bare TiN(100) surface, Ti atom (bonded to 4 F, and to N of the surface) of intact adsorbed TiF4, coverage 0.86 per nm² | r²SCAN ΔSCF on r²SCAN+rVV10 geometries (remark: its lab check passed, but had no case like this; its calibration, in a metal, may not carry over; less sure for a transition metal in a compound) | Ti 2p3/2 binding energy (referenced to the Fermi level, calibrated to one measured line): 455.43 eV
hydroxylated anatase TiO2 (001) facet with 4.7 singly coordinated OH groups per nm², surface Ti atom (bonded to 4 O, and to O of the adsorbate; 1.4 Å below the adsorbate-free surface's top heavy atom) beside adsorbed atomic O, coverage 0.78 per nm² | PBEsol ΔSCF on r²SCAN+rVV10 geometries (remark: the real surface's full reconstruction is left out; its calibration, in a metal, may not carry over; a bond of the surface opens; less sure for a transition metal in a compound) | binding energy E_b of the titanium 2p3/2 level with respect to the vacuum level of the surface without adsorbates (calibrated to one measured line): 462.69 eV